Within DFT-r2SCAN, cubic BAs (F-43m) (carriers: holes, per-atom: 0.1) is found to have a r2SCAN-calculated critical temperature for superconductivity at a hole doping level of 0.1 per atom of 0.7 K, an anisotropic Tc at a doping of 0.1 holes per atom (r2SCAN) of 0.7 K, a r2SCAN electron-phonon coupling constant λ at a doping of 0.1 holes per atom of 0.35 and a logarithmic average frequency of the Eliashberg function α²F(ω) from r2SCAN with 0.1 doped holes per atom of 48.3 meV.

Within Boltzmann equation in the hybrid HSE06, RaNiO3 (P6_3/mmc) (temperature: 300) is found to have an average lattice thermal conductivity at 300 K from the Boltzmann transport equation (HSE06) of 16.99 W m-1 K-1, a κL along the lowest-κ direction at 300 K (HSE06, BTE) of 1.83 W m-1 K-1, an anisotropy factor κ_lat(max)/κ_lat(min) at T = 300 K from the BTE with the HSE06 hybrid functional of 25.86, a mean relative phonon linewidth at 300 K (BTE, HSE06) of 2.39 % and a κC/(κP + κC) at 300 K (phonon BTE, HSE06) of 1.77 %.

Rb3PO4 (Pnma) was studied in r2SCAN, of the electrons alone, at long wavelengths, where its n_max − n_min equals 0.005 and its index of refraction (n) equals 1.556.

Ca2Ge7O16 (P-4b2) was studied in Boltzmann equation in r2SCAN, where its fractional contribution of intermode tunnelling to κph at T = 300 K from the phonon Boltzmann equation in r2SCAN equals 24.01 % and its average relative linewidth ⟨Γ/ω⟩ at 300 K from the r2SCAN phonon Boltzmann equation equals 1.53 %.

Within DFT-r2SCAN, a (10-10) slab of Mg2SiO4 (P-3m1) is found to have an E_surf of 1.6 J m⁻².

AgScSeS (R3m) was studied in DFT-HSE06, where its theoretical lowest direct bandgap equals 2.65 eV.

CsFeO4 (Pnma) was studied in r2SCAN+U, where its theoretical density equals 3.70 g/cm^3 and its E_compound − E_competing phases equals 351 meV/atom.

Within DFT-r2SCAN, a (001) slab of Rb2HfO3 (Cmce) is found to have an E_surf of 0.3 J m⁻².

Within Boltzmann equation in r2SCAN+rVV10, YIn11N12 (Cm) (temperature: 300, grain: 20) is found to have a r2SCAN BTE lattice thermal conductivity at 300 K, averaged over x, y and z of 59.40 W m-1 K-1, a lowest principal lattice thermal conductivity at 300 K from the phonon Boltzmann equation with r2SCAN force constants of 55.92 W m-1 K-1, a ratio of maximum to minimum directional lattice thermal conductivity at 300 K from the Boltzmann transport equation with the r2SCAN functional of 1.13, an average relative linewidth ⟨Γ/ω⟩ at 300 K from the r2SCAN phonon Boltzmann equation of 0.25 % and a mean phonon thermal conductivity κph at 300 K and 20 nm grain size calculated using r2SCAN with van der Waals corrections of 9.05 W m-1 K-1.

AlReO4 (C2/m) was studied in DFT-r2SCAN, where its theoretical density equals 7.90 g/cm^3, its cohesive energy (E_coh) equals 6.13 eV atom⁻¹ and its D(EF) equals 0.166 per eV per atom.

Co2H (P-3m1) was studied in DFT-r2SCAN, where its shear modulus μ equals 126 GPa and its Young's modulus of elasticity equals 319 GPa.

Within DFT-HSE06, Sr3Se8 (P2_1/c) is found to have a theoretical energy band gap of 1.6 eV.

NbCoGe (F-43m) (temperature: 300, bands: hse06, carriers: holes, doping: 19) was studied in AMSET without the carriers' screening of phonons (r2SCAN's bands fitted to HSE06's, with spin-orbit coupling), where its hole mobility at 300 K (AMSET) equals 166 cm²/Vs, its second-best-axis μp at 300 K computed with AMSET equals 166 cm²/Vs, its relative contribution of polar optical phonons to hole scattering in the pure crystal at 300 K equals 93 %, its polar optical phonon scattering rate of holes in the pure crystal at 300 K equals 13.2 per ps, its μp from AMSET at 300 K and 10¹⁹ holes/cm³ equals 102 cm²/Vs and its hole conductivity σp from AMSET (10¹⁹ holes/cm³, 300 K) equals 163 S/cm.

Within r2SCAN+rVV10, a (211) slab of In4GeTe5 (I4/m) is found to have an E_vac − EF of 4.4 eV.

MgPdCu2H4 (I-42m) was studied in DFT-HSE06, where its average volume per atom equals 9 Å3/atom.

Within DFT-HSE06, ScNb3O6 (R32) is found to have a net magnetization of 0.0 Bohr magnetons per atom.